First-principles data

crystal  space group  theory  result
KBO2 (potassium metaborate)  I-42d  hybrid DFT (HSE06)  theoretical energy gap 8.28 eV
LiLu2NbO6  R3  hybrid DFT (HSE06)  net spin moment 0.00 μB per atom